Ca4Mg4Sn3Ge (space group I4mm)
functional: LDA
energy of mixing from CaMgSn and CaMgGe in the P4/nmm structure: 8.706 meV/atom